r²SCAN run on tetragonal Mg₄CuGa in I422, no. 97, -1.5% biaxial strain in the (100) plane finished: atomic volume = 18.7 Å3/atom